{"compound": "copper beryllium gallium sulfide CuBe2GaS4", "space_group": "I-42m", "method": "r²SCAN", "total magnetic moment per atom [Bohr magnetons per atom]": 0.00}
{"compound": "intermetallic GdFeAl4", "space_group": "P21/m", "method": "r²SCAN", "E_form [eV/atom]": -0.33}
{"compound": "Sb3Te2S2", "space_group": "C2/m", "method": "r2SCAN+rVV10", "total magnetic moment per atom [Bohr magnetons per atom]": 0.00}
{"compound": "intermetallic Ti2Re", "space_group": "I4/mmm", "method": "GGA-PBEsol", "density [g/cm^3]": 10.10, "formation energy ΔEcp relative to the most competing phases [meV atom⁻¹]": 40, "DOS at the Fermi level [per eV per atom]": 1.49}
{"compound": "tristrontium aluminate", "space_group": "I4/mmm", "method": "AFQMC on cohesion (with the RPA's size correction)", "cohesive energy from auxiliary-field quantum Monte Carlo [eV/atom]": 5.78, "relative correlation contribution to the cohesive energy [%]": 32.3}
{"compound": "rocksalt scandium monosulphide", "space_group": "Fm-3m", "method": "GGA-PBEsol", "density [g/cm^3]": 3.75, "formation energy ΔEcp relative to the most competing phases [meV atom⁻¹]": 19, "DOS at the Fermi level [per eV per atom]": 0.50, "measured": "density = 3.59 g/cm³ (pycnometry)"}
{"compound": "SnSe3", "space_group": "P21/m", "method": "optB86b-vdW", "total magnetic moment per atom [Bohr magnetons per atom]": 0.00}
{"compound": "barium iron niobium oxide Ba4FeNbO8", "space_group": "Cmmm", "method": "r2SCAN+U", "density [g/cm^3]": 6.20, "formation energy ΔEcp relative to the most competing phases [meV atom⁻¹]": -27}
{"compound": "intermetallic HfIrZn", "space_group": "Cmcm", "method": "r²SCAN", "total magnetic moment per atom [Bohr magnetons per atom]": 0.00}
{"compound": "VSbO5", "space_group": "C2/c", "method": "HSE", "atomic volume [Å³/atom]": 14.4}
{"compound": "Co4ZnSi3", "space_group": "R3", "method": "r²SCAN", "highest magnetic moment on any atom [μ_B]": 0.69, "magnetization [T]": 0.29, "magnitude of the spin polarization at the Fermi level [%]": 44, "energy of the lowest non-ferromagnetic order relative to the ferromagnetic state [meV per magnetic atom]": 27}
{"compound": "B8 baria", "method": "AFQMC on cohesion (against r2SCAN)", "auxiliary-field quantum Monte Carlo correction to the cohesive energy [eV/atom]": -0.10}
{"compound": "thulium nickel carbide Tm4Ni2C5", "space_group": "Pmm2", "method": "r²SCAN", "E_form [eV/atom]": -0.55}
{"compound": "vanadium iron germanide V12FeGe3", "space_group": "Pmmm", "system": "(011) surface plane", "method": "r²SCAN", "surface energy σ [J m⁻²]": 2.32}
{"compound": "beryllium selenate", "space_group": "I-4", "system": "(301) surface plane", "method": "r²SCAN", "remark": "may be polar", "surface energy σ [J m⁻²]": 0.67}
{"compound": "Ca3PI3", "space_group": "I4132", "system": "(100) surface plane", "method": "r²SCAN", "IP [eV]": 4.85}